First-principles data

tetragonal Sr2HfSnO6 (P4/mmm, #123), at a pressure of 6 GPa by LDA → ΔV/V0 -3.030 %
tetragonal Cu3AsSe4 (I-42m, #121), at a pressure of 1.5 GPa by LDA → ΔV/V0 -1.793 %
hexagonal CuNi (P-6m2, #187), at a pressure of 7.5 GPa by PBE → ΔV/V0 -3.942 %
chalcopyrite CuGaSe2 (I-42d, #122), at a pressure of 1 GPa by PBE → ΔV/V0 -1.629 %
Hf2Nb2VC5 (R3m), at 4.5 GPa by PBEsol → ΔV/V0 -1.487 %
C5SnN8 (I-4), at 3 GPa by PBEsol → ΔV/V0 -2.288 %
hexagonal BN (P-6m2, #187), at a pressure of 1.5 GPa by rev-vdW-DF2 → ΔV/V0 -3.602 %
GaVS4 (Cmmm), at 5 GPa by PBEsol → ΔV/V0 -4.962 %
Al4C2Ge (R3m), at 1.5 GPa by PBE → ΔV/V0 -1.547 %
HfZr2GeO8 (P-4m2), at 10 GPa by PBE → ΔV/V0 -5.475 %
MgS (P63mc), at 4.5 GPa by PBEsol → ΔV/V0 -6.500 %
rhombohedral InGa2P3 (R3, #146), at a pressure of 1.5 GPa by PBE → ΔV/V0 -2.062 %
trigonal KAlMo2O8 (P-3m1, #164), at a pressure of 4.5 GPa by PBEsol → ΔV/V0 -9.229 %
trigonal TaWS2Se2 (P3m1, #156), at a pressure of 6 GPa by PBE+D3(BJ) → ΔV/V0 -8.029 %
TaVS5 (I4mm), at 0.5 GPa by PBE → ΔV/V0 -0.945 %
V2O5 (I4/mmm), at 4 GPa by PBEsol → ΔV/V0 -2.756 %
rhombohedral ordered In0.5Al0.5 (R-3m, #166), at a pressure of 4 GPa by PBEsol → ΔV/V0 -5.960 %
Ga2BAs3 (P3m1), at 0.5 GPa by r2SCAN → ΔV/V0 -0.580 %
W4S3Se4Te (P3m1), at 1.5 GPa by r²SCAN+D3(BJ) → ΔV/V0 -2.922 %
IrCo2Ga3 (P4/mmm), at 9 GPa by PBEsol → ΔV/V0 -3.771 %
trigonal PbTiCSn (P3m1, #156), at a pressure of 4 GPa by rev-vdW-DF2 → ΔV/V0 -5.047 %
2H-YCuO2 (P63/mmc), at 9 GPa by PBE → ΔV/V0 -6.679 %
trigonal AlBN2 (P-3m1, #164), at a pressure of 1.5 GPa by PBE+D3(BJ) → ΔV/V0 -5.172 %
MnBi (P63/mmc), at 6 GPa by PBEsol → ΔV/V0 -7.403 %
CuPt-ordered Ga0.5Al0.5As (R3m, #160), at a pressure of 1 GPa by PBE → ΔV/V0 -1.492 %
BaTi2HfO6 (R32), at 3 GPa by PBEsol → ΔV/V0 -1.871 %
Li2AgGe (R-3m), at 1.5 GPa by PBE → ΔV/V0 -2.713 %
tetragonal Sr2TiIrS6 (I4/m, #87), at a pressure of 1.5 GPa by PBE → ΔV/V0 -1.862 %
hexagonal ordered Mg0.5Cd0.5C6 (P6/mmm, #191), at a pressure of 20 GPa by PBEsol → ΔV/V0 -23.24 %
Mg2Zn5O7 (R3m), at 4 GPa by r2SCAN → ΔV/V0 -2.599 %
tetragonal Pb2TiSnO6 (P4/mmm, #123), at a pressure of 4 GPa by PBEsol → ΔV/V0 -2.139 %
rhombohedral Pb5C4Ge (R3m, #160), at a pressure of 2 GPa by PBEsol → ΔV/V0 -2.488 %